Computed values

crystal  space group  method  remark  result  experiment
tetragonal magnesium iron arsenide (MgFe<sub>5</sub>As<sub>3</sub>)  P4/nmm  r²SCAN  the magnetic order is undecided  net magnetization 0.00 μB/atom  -
Pb2Zn3F12  R-3  r2SCAN+rVV10  -  calculated energy gap 1.86 eV  -
cubic tungsten nickel carbide (WNi<sub>3</sub>C)  Pm-3m  GGA-PBE  -  largest local moment 0.72 μ_B; saturation magnetization 0.33 T; magnitude of the spin polarization at the Fermi level 36 %; energy change from FM to the most stable non-FM ordering 20 meV per magnetic atom  -
hexagonal Li<sub>2</sub>NbSe<sub>2</sub>Br  P-6m2  HSE06+D3  -  calculated energy gap 1.56 eV  -
orthorhombic V-Fe-Cu compound V<sub>3</sub>Fe<sub>4</sub>Cu  Cmmm  r²SCAN  the magnetic order is undecided  net magnetization 0.15 μB/atom  -
wurtzite-derived BeCN<sub>2</sub>  -  r²SCAN  -  optical dielectric constant calculated with r2SCAN 4.55  -
trigonal PbGeTeO<sub>6</sub>  P312  r²SCAN  -  crystallographic density D<sub>x</sub> 6.77 g/cm^3; cohesive energy of the solid 4.33 eV/atom  -
ThSnF6  P3  HSE  -  calculated minimum direct band gap 6.00 eV  -
monoclinic uranium silicide (U<sub>4</sub>Si<sub>3</sub>)  C2/m  r²SCAN  -  crystallographic density D<sub>x</sub> 13.04 g/cm^3; cohesive energy of the solid 5.46 eV/atom; total density of states (TDOS) at E<sub>F</sub> 1.03 per eV per atom  -
monoclinic sodium manganese chloride (NaMnCl<sub>4</sub>)  P2<sub>1</sub>/c  r2SCAN+U  -  net magnetization 0.67 μB/atom  -
monoclinic sodium lithium gold oxide (Na<sub>8</sub>Li<sub>3</sub>Au<sub>5</sub>O<sub>8</sub>)  Pm  r2SCANh  -  calculated energy gap 2.94 eV  -
tetragonal scandium niobate  I4<sub>1</sub>md  r²SCAN  -  crystallographic density D<sub>x</sub> 4.70 g/cm^3; E<sub>compound</sub> − E<sub>competing</sub> phases 38 meV/atom; cohesive energy of the solid 6.96 eV/atom  -
orthorhombic barium magnesium oxide (Ba<sub>2</sub>MgO<sub>3</sub>)  Immm  r²SCAN  -  net magnetization 0.00 μB/atom  -
monoclinic FrTlI<sub>2</sub>Br<sub>2</sub>  C2/c  HSE  -  calculated minimum direct band gap 2.21 eV  -
monoclinic cesium thallium chromium chloride (CsTlCr<sub>2</sub>Cl<sub>6</sub>)  Cc  r2SCAN+U+rVV10  -  atomic volume 25.7 Å³/atom  -
monoclinic Sb<sub>2</sub>C<sub>6</sub>AsF<sub>9</sub>  Pm  r²SCAN  -  E<sub>f</sub> -1.58 eV/atom  -
orthorhombic Bi2Se3  Pnma  r2SCAN+D4  -  net magnetization 0.00 μB/atom  -
orthorhombic Mn<sub>3</sub>Sb<sub>2</sub>As  Cmcm  r²SCAN  -  E<sub>f</sub> -0.30 eV/atom  -
LiBF4  Cmcm  GGA-PBE  -  E<sub>f</sub> -2.95 eV/atom  LiBF4 (P3121): formation enthalpy -1838.4 kJ/mol (298 K)
orthorhombic copper gallium selenide  Pna2<sub>1</sub>  r²SCAN  -  net magnetization 0.00 μB/atom  -
Co2HoB2  I4/mmm  GGA-PBE  -  atomic volume 11.7 Å³/atom  -
monoclinic Na<sub>3</sub>Cu(PO<sub>4</sub>)<sub>2</sub>  C2/m  r²SCAN  -  net magnetization 0.00 μB/atom  -
Sr4CaPtHg2  Fmmm  r²SCAN  -  atomic volume 33.8 Å³/atom  -
monoclinic (S<sub>2</sub>Cl<sub>3</sub>)<sub>2</sub>(SO<sub>4</sub>)  C2  PBE+D3  -  net magnetization 0.00 μB/atom  -